Computed values

Within transition-state theory on rev-vdW-DF2//r2SCAN+rVV10, the reaction MoO2(acac)2 → C10H13MoO6* + H* (by C-H scission; MoO2(acac)2 = bis(acetylacetonato)dioxomolybdenum) at a full inhibitor layer of bis(dimethylamino)dimethylsilane (bound by SiMe2(NMe2)2 → SiC4H12N* + C2H6N*; 1.3 per nm²), less one molecule per cell, on bare W(110) slab (1.48 nm² periodic slab, gas held at 10 Pa) (remark: not checked against measurements; with estimated vibrations) is found to have an Arrhenius activation energy of the surface reaction starting from the adsorbed state at 250 °C of 0.42 eV, a log10 k$_{fwd}$ (k$_{fwd}$ in s⁻¹, adsorbed reactant) at 250 °C of 9.0, a log10 of the rate constant of the reverse reaction in s⁻¹ at 250 °C of 5.4 and a log10 of the reaction probability per surface collision at 250 °C of 0.0.